* otherwise H-covered 4H-SiC(000-1), reaction SiHCl3(g) → SiHCl2* + Cl* (dissociative adsorption) at two neighbouring top atoms (bare C and bare C), cell cross-section 0.98 nm² parallel to the surface: RPBE//r2SCAN+rVV10 (remark: r2SCAN+rVV10 missed its lab check on barriers; a spin crossing wasn't calculated; its electronic state is in doubt) forward reaction barrier from the adsorbed state 0.86 eV, TS energy vs. separated reactants 1.09 eV, backward reaction barrier 2.66 eV, energetic span of the reaction path (largest rise from any state to a later one) 1.09 eV